r²SCAN+rVV10 run on Cd6GeTe8 in P-42m finished: magnetic moment per atom = 0.0 Bohr magnetons per atom
r2SCAN run on La8ScTi3Ru4O24 in P-1 finished: magnetic moment per atom = 0.0 Bohr magnetons per atom
r²SCAN+D4 run on YSiTe3 in R-3 finished: magnetic moment per atom = 0.0 Bohr magnetons per atom
r²SCAN+U run on Fe13O20 in P21/c finished: magnetic moment per atom = 0.0 Bohr magnetons per atom
r2SCAN run on IrSr4O6 in R-3c (remark: the magnetic order is undecided) finished: magnetic moment per atom = 0.1 Bohr magnetons per atom
r²SCAN+rVV10 run on Bi3IrSi4Te12 in R3 finished: magnetic moment per atom = 0.0 Bohr magnetons per atom
r2SCAN run on Ti6Mg22O27 in Cmmm (remark: the magnetic order is undecided) finished: magnetic moment per atom = 0.0 Bohr magnetons per atom
r2SCAN run on BaPbBiSbO6 in P21 finished: magnetic moment per atom = 0.0 Bohr magnetons per atom
r2SCAN run on CoPrGe in P4/nmm (remark: 4f moments left out) finished: magnetic moment per atom = 0.0 Bohr magnetons per atom
r2SCAN run on GaMgGeN3 in Cm finished: magnetic moment per atom = 0.0 Bohr magnetons per atom
HSE06 run on GaInCuO4 in P2/m finished: magnetic moment per atom = 0.0 Bohr magnetons per atom
r²SCAN+rVV10 run on Sn2In4MgTe5I4 in P3m1 finished: magnetic moment per atom = 0.0 Bohr magnetons per atom
r2SCAN run on Ta5B6 in Cmmm finished: magnetic moment per atom = 0.0 Bohr magnetons per atom
r2SCAN run on Ba2SrCu2Sc2O5Se2 in Cmmm finished: magnetic moment per atom = 0.0 Bohr magnetons per atom
r2SCAN run on Ta3NbPbB4 in Immm finished: magnetic moment per atom = 0.0 Bohr magnetons per atom
r²SCAN+rVV10 run on Tl5Nb4Se8 in Pm finished: magnetic moment per atom = 0.0 Bohr magnetons per atom
r2SCAN run on CoLi2N in P4/mmm finished: magnetic moment per atom = 0.0 Bohr magnetons per atom
r2SCAN run on 2H delafossite CuYO2 finished: magnetic moment per atom = 0.0 Bohr magnetons per atom
r2SCAN run on Sc3Hf6Co8 in P2/m finished: magnetic moment per atom = 0.4 Bohr magnetons per atom
r2SCAN run on Pt3Hf10B17 in P-3m1 finished: magnetic moment per atom = 0.0 Bohr magnetons per atom
PBEsol run on Pd2Ag2O7 in Fd-3m finished: magnetic moment per atom = 0.0 Bohr magnetons per atom
r2SCAN run on SrBaSF2 in P3m1 finished: magnetic moment per atom = 0.0 Bohr magnetons per atom
r2SCAN run on VTiO4 in C2/m (remark: the magnetic order is undecided) finished: magnetic moment per atom = 0.2 Bohr magnetons per atom
r2SCAN run on Ti5NaO10 in P2/m (remark: the magnetic order is undecided) finished: magnetic moment per atom = 0.0 Bohr magnetons per atom